DFT results

| Compound | Case | Functional | Remark | ¹⁷O quadrupole coupling C_Q (eQV_zz/h) [MHz] | Electric field gradient asymmetry parameter |
|---|---|---|---|---|---|
| amorphous InGaZnO4 with a low mass density of 5.24 g cm⁻³ | O atom (bonded to 2 In and 1 Zn; to 3 In and 1 Zn without the defect; 2.58 Å from the defect) at an O vacancy (charge +2; the missing O was bonded to 2 In and 2 Zn; nearest metals Zn at 2.3 Å, In at 2.5 Å, Zn at 3.1 Å, Ga at 3.3 Å and In at 3.3 Å) | DFT (r2SCAN) | such values missed their lab check; a learned potential made the glass | 4.65 | 0.49 |